Calculated properties

DFT-r2SCAN gives V at the Cu(111)/3C-SiC(111) coincidence interface with Si-terminated SiC (1 solute per 0.72 nm², 13:9 surface unit cell match, twist angle 13.9°, SiC strain -1.4% and -1.4%) (remark: this method missed its lab check; an idealized interface, with no sites tried inside the SiC; the conductor would break within itself first; includes a transfer of charge that parted faces wouldn't have) a Rice-Wang change in work of separation per solute atom, solute on the SiC fracture surface (negative if embrittling) of 0.21 eV and an areal change in work of separation caused by the solute (negative if embrittling), solute on the SiC fracture surface of 0.05 J/m2. DD-r²SCAN predicts that a tin atom occupying a gallium lattice site complexed with a native nitrogen interstitial in hexagonal GaN (most stable configuration of each charge state) (remark: the pair may not be bound; not checked against measurements) has a trace of the relaxation volume tensor for q = +2, E<sub>F</sub> at the VBM of 19.8 Å³, a trace of the relaxation volume tensor for q = +2, E<sub>F</sub> at the CBM of 31.9 Å³, a linear strain dependence of the formation energy under in-plane biaxial tension on (001), defect charge +2, Fermi level pinned at the valence band edge of -509 meV/%, a dE_f/dε for uniaxial stress ∥ [100] (ε > 0 in tension, q = +2, E<sub>F</sub> = E<sub>VBM</sub>, min. over orientations) of -197 meV/% and a max. dE_f/dε over orientations (uniaxial stress ∥ [100], tensile ε > 0, q = +2, E<sub>F</sub> = E<sub>VBM</sub>) of -120 meV/%. DFT-HSE06 gives a Si atom (bonded to 4 C at 1.88 to 1.91 Å; 4.5 Å from the defect's centre; 6.8 Å into the 4H-SiC from the interface) at interstitial H (charge +1; 4.8 Å into the 4H-SiC from the interface) in a stack of nitrided SiO<sub>2</sub>/4H-SiC(11-20) (remark: one small model of the interface) a Si IAO charge (ground state) of 1.05 e. r²SCAN+rVV10 with HSE06 band edges gives a lead atom occupying a zinc lattice site in MgZnSe<sub>2</sub> (space group P-4m2, No. 115) (ordered alloy, at the chemical-potential limit that minimizes the defect formation energy, μ_Pb = 0 eV and μ_Zn = -0.33 eV referenced to the elements) (remark: not checked against measurements) an energy of formation for net charge +2 with the electron chemical potential at the VBM of -0.39 eV, an energy of formation for net charge +1 with the electron chemical potential at the VBM of 0.04 eV, an energy of formation for net charge 0 with the electron chemical potential at the VBM of 1.08 eV and a formation energy (E<sub>F</sub> = E<sub>g</sub>/2) of 1.08 eV.